Crystal & Symmetry & Theory & Remark & Magnetization M [μB/atom] \\
\hline
chromium metaphosphate & P-6c2 & r2SCAN+U & - & 0.00 \\
Hg3OCl4 & P213 & r2SCAN+rVV10 & - & 0.00 \\
V6CrGa & Pm-3 & DFT (r2SCAN) & - & 0.02 \\
Zn4InGaO7 & P63/mmc & DFT (r2SCAN) & - & 0.00 \\
Ag16Zn8CoSn7Te8S24 & Cm & r2SCAN+rVV10 & the magnetic order is undecided & 0.05 \\
V4SiSe4S4 & I-4m2 & r2SCAN+rVV10 & the magnetic order is undecided & 0.60 \\
Mn2Pt5Al & Pbam & DFT (r2SCAN) & the magnetic order is undecided & 0.00 \\
CdInCrS4 & Imma & DFT (r2SCAN) & - & 0.00 \\
Cu5Al & C2/m & DFT (r2SCAN) & - & 0.00 \\
Ba3Sn5 & Cmcm & DFT (r2SCAN) & - & 0.00 \\
Fe8Co2Ga & C2/m & DFT (r2SCAN) & - & 2.27 \\
Sn16O31Se & Fmm2 & r2SCANh & - & 0.00 \\
BaAl4Se7 & Pmn21 & DFT (r2SCAN) & - & 0.00 \\
Sr3InO & Pm-3m & DFT (r2SCAN) & the magnetic order is undecided & 0.15 \\
Ir4AgB3 & Pmmm & DFT (r2SCAN) & - & 0.00 \\
monoclinic dicopper tin trisulfide & - & B3LYP & - & 0.00 \\
Ti4CN3 & I4/mmm & DFT (r2SCAN) & - & 0.00 \\
Be2Si2AsP3 & C2 & HSEsol & - & 0.00 \\
Sc6Pt5Ga & Cmmm & DFT (r2SCAN) & - & 0.00 \\
CsTeF5 & Pnma & r2SCAN+rVV10 & - & 0.00 \\
Ba4(CN2)N2 & Pnma & DFT (r2SCAN) & - & 0.00 \\
SnTe2 & P-3m1 & optB88-vdW & - & 0.00 \\
La5Si3 & P63/mcm & DFT (LDA) & - & 0.00 \\
1T-titanium ditelluride & P-3m1 & r2SCAN+D4 & - & 0.00 \\